We ran r2SCAN+rVV10 on Na$_2$ScPuSe$_4$ [#10] and found that its electron effective mass is 15.00 electron masses.